{"compound": "FeCu2Pt intermetallic", "space_group": "#123", "method": "rev-vdW-DF2", "remark": "doubtful: it includes the strain energy of another functional's geometry", "energy of mixing from Fe3Pt and Cu3Pt in the Pm-3m structure [meV/atom]": 85.17}